Computed values

ordered Hf0.5Zr0.5O2 (#7), pair made of hafnium-site yttrium and hafnium-site magnesium (Y(Hf)–Mg(Hf)), polar orthorhombic phase, Hf and Zr in alternate (001) planes, charge 0, spin 1/2, about C1 symmetry, nucleus: Mg with 6 O at 1.98 to 2.32 Å, part of the defect, 3.04 Å from the atom with the most spin | r2SCAN on HSE06 geometries (remark: a lower, rearranged state exists) | magnesium-25 quadrupole coupling constant eQV_zz/h: 9.52 MHz | local spin population from Voronoi analysis: 0.000 electrons